Computed values

ordered In1.5Ga0.5O3 (Ia-3, No. 206) was studied in HSE06, where its calculated electronic band gap equals 2.75 eV.
Within r2SCAN, hexagonal Pd2Ge (P-62m) is found to have a net magnetization of 0.00 μ_B/atom.
I2NbSeTe (C2/m, No. 12) was studied in r2SCAN+D4, where its heat of formation equals -0.59 eV atom⁻¹.
Ca3O6PdSn (C2/c, No. 15) was studied in a learned potential, on slabs that it relaxed and DFT didn't, where its average surface energy of the equilibrium crystal shape from slabs relaxed with a machine-learned potential rather than DFT equals 1.17 J/m2, its Wulff area fraction of the main facet family from slabs relaxed with a machine-learning potential but not with DFT equals 45 %, its equilibrium morphology flatness from MLFF-optimised slabs without DFT re-optimisation equals 1.3, its equilibrium morphology elongation (slabs optimised with an ML potential, not with DFT) equals 1.24 and its Wulff particle sphericity Ψ (surface slabs relaxed by a machine-learning force field, not DFT) equals 0.91.
C8Hf6In5O4Sc13Sr4 (I4/mmm, No. 139) was studied in r2SCAN, where its incompressibility equals 84 GPa.
Within r2SCAN, Mg4Ni3Pt9 (Pm-3m, No. 221) (remark: the magnetic order is undecided) is found to have a net magnetization of 0.21 μ_B/atom.
Within r2SCAN, KMgRbS4Sn (I222, No. 23) is found to have a mass per unit volume of 3.14 g cm⁻³, an energy relative to the most stable decomposition products of 17 meV/atom and a cohesive energy (E_coh) of 3.51 eV atom⁻¹.
α-Al2S3 (P61, No. 169) was studied in HSEsol, where its heat of formation equals -1.20 eV atom⁻¹. In the lab, it shows a formation enthalpy of -172.9 kcal/mol (298 K, combustion microbomb calorimetry).
Within HSE06, scheelite-type O4SiZr is found to have a heat of formation of -3.21 eV atom⁻¹. Experiment gives O4SiZr (zircon, I41/amd) a formation enthalpy of -2023.8 kJ/mol (298 K).
Ta3VSb12O32 (P1) was studied in r2SCAN, where its energy relative to the most stable decomposition products equals 37 meV/atom and its cohesive energy (E_coh) equals 4.97 eV atom⁻¹.
Within r2SCAN+rVV10, Sc13Te20Tl (C2/m, No. 12) is found to have an elastic shear modulus of 17 GPa and a Young's modulus E of 41 GPa.
C4ScZr3 (I4/mmm, No. 139) was studied in r2SCAN, where its heat of formation equals -0.85 eV atom⁻¹.
Within r2SCAN, ordered LaW0.5Mo0.5SbO6 (P21, No. 4) is found to have a net magnetization of 0.00 μ_B/atom.
a BaHgSe2(120) slab (Pmc21, No. 26) was studied in the study of adsorption in HSE06+D4 (starting from r2SCAN+rVV10's structures), where its O adsorption energy (HSE06+D4) equals 1.61 eV, its S adsorption energy (HSE06+D4) equals 0.25 eV and its ΔE_O* − ΔE_S* at the HSE06-D4 level equals 1.36 eV.
Within r2SCAN, N4SrZr3 (C2/m, No. 12) is found to have a mass per unit volume of 6.56 g cm⁻³, an energy relative to the most stable decomposition products of 72 meV/atom, a cohesive energy (E_coh) of 6.45 eV atom⁻¹ and a total DOS at the Fermi energy of 0.23 per eV per atom.
Within r2SCAN, a CaPtY(201) slab (Pnma, No. 62) is found to have a workfunction of 2.76 eV.
Bi2Cs2Li5 (P-3m1, No. 164) was studied in r2SCAN+rVV10 (remark: with most of the surface rearranged), where its mean specific surface energy of the Wulff polyhedron equals 0.22 J/m2, its fraction of the Wulff shape covered by the predominant {hkl} family equals 40 %, its particle flatness (Wulff model) equals 1.46, its elongation of the Wulff polyhedron equals 1, its particle sphericity from the Wulff construction equals 0.86 and its formation energy of a 5 nm nanoparticle equals -0.441 eV atom⁻¹.
NiO6Re2 (P42/mnm, No. 136) was studied in r2SCAN, where its heat of formation equals -1.57 eV atom⁻¹.
Within r2SCAN, CaCO3 (R3m) is found to have an elastic shear modulus of 36 GPa and a Young's modulus E of 91 GPa. Experiment gives CaCO3 (calcite, R-3c) a shear modulus of 32 GPa (isotropic polycrystal average) and a Young's modulus of 84.3 GPa.
CuK2LiTe2 (P-4m2, No. 115) was studied in HSE06+D3, where its calculated smallest valence-to-conduction band separation at the same k-point equals 2.36 eV, its calculated SOC-corrected band gap equals 2.14 eV, its mass per unit volume equals 4.30 g cm⁻³ and its energy relative to the most stable decomposition products equals 10 meV/atom.
Within r2SCAN, Ni7Al (Fm-3m) is found to have a heat of formation of -0.19 eV atom⁻¹.
Within r2SCAN, Zn3TeO6 (R-3) is found to have a mass per unit volume of 6.22 g cm⁻³, an energy relative to the most stable decomposition products of 30 meV/atom and a cohesive energy (E_coh) of 3.82 eV atom⁻¹.
Within r2SCAN, Cu7Zr16N16Se12 (Pm) is found to have a net magnetization of 0.00 μ_B/atom.
Within LDA, Ag (P-3m1) is found to have a net magnetization of 0.00 μ_B/atom.